Simulation summary

Crystal; System; Functional; Remark; Result
clean InAs(110) slab; "surface As atom (bonded to 3 In, and to Al of the adsorbate; 0.2 Å below the adsorbate-free surface's top heavy atom; one of 2 alike) beside the adsorbed product of the step AlMe3 → AlMe2* + Me*, coverage 0.64 per nm²"; r²SCAN ΔSCF on r²SCAN+rVV10 geometries; "its lab check passed, but had no case like this; the product may have lower forms"; "As 3d5/2 CLS relative to the substrate component -0.03 eV; initial-state contribution to the As 3d5/2 core-level shift relative to the substrate peak -0.21 eV; As 3d5/2 core-level shift from the substrate line (final-state part only) 0.18 eV"
bare GaAs(110); "surface As atom (bonded to 3 Ga, and to Al of the adsorbate; 0.2 Å below the adsorbate-free surface's top heavy atom) beside intact adsorbed AlMe2Cl, coverage 0.74 per nm²"; PBEsol ΔSCF on r²SCAN+rVV10 geometries; its lab check passed, but had no case like this; As 3d5/2 CLS relative to the substrate component 0.16 eV